Simulation summary

bare MgO(100), ligand transfer O* + PF5 → O-PF4* + F*, which hands F to a top Mg atom (originally bonded to 5 O), 1.41 nm² cell by r²SCAN+rVV10 (remark: the saddle covers only part of the step; the saddle may be that of another motion) -> qTS(Mg) of the reacting atom (Bader) 1.76 e, qTS(O) of the reacting atom (Bader) -1.67 e, qTS(P) of the reacting atom (Bader) 3.97 e, qTS(F) of the reacting atom (Bader) -0.91 e